DFT results

formula	space group	functional	remark	E$_{surf}$ [J m⁻²]
Cd$_2$CP$_2$O$_6$Cl$_2$·5H$_2$O (001) surface	P-1	r2SCAN+rVV10	-	0.21
La$_2$Bi$_4$O$_9$ (100) surface	C2	DFT (r2SCAN)	may be polar	0.63